Simulation summary

According to HSE06, monoclinic Ga3AlN2As2 (Pm, #6) (+2% biaxial strain in the (001) plane) has a mean density of states in a window of roughly ±0.2 eV centred on E_F of 0.008 states/eV per atom. At the HSE06 level, Ta5Nb (P-3m1) (+1.5% uniaxial strain along [0001]) shows a mean density of states in a window of roughly ±0.2 eV centred on E_F of 1.058 states/eV per atom. At the PBEsol level, epsilon-Ti2N (+2.4% biaxial strain in the (110) plane, other dimensions held) shows a mean density of states in a window of roughly ±0.2 eV centred on E_F of 0.511 states/eV per atom, a strain energy per atom of 22.03 meV/atom and a half-trace of the in-plane stress tensor (compression negative) of 11.72 GPa. At the r²SCAN level, tetragonal Ni2GeSi (P4/nmm, #129) (remark: doubtful) shows a mean density of states in a window of roughly ±0.2 eV centred on E_F of 0.285 states/eV per atom.